{"formula": "amorphous InGaZnO4 (a-InGaZnO4)", "case": "O atom (bonded to 2 Ga and 2 Zn; 2.80 Å from the defect) at an O vacancy (charge +2; the missing O was bonded to 2 Ga and 1 Zn; nearest metals Ga at 2.3 Å, Zn at 2.4 Å, Ga at 2.4 Å, Ga at 3.1 Å and In at 3.5 Å)", "xc": "r²SCAN", "remark": "not checked against measurements; a learned potential made the glass; without the cell's charged background, about 0.2 eV higher per unit of positive charge; with the core hole its sign may differ", "initial-state ΔBE(O 1s) vs. the O mean in the defect-free film [eV]": 1.06, "O 1s BE shift (initial state only, same atom, defective minus pristine) [eV]": 0.46}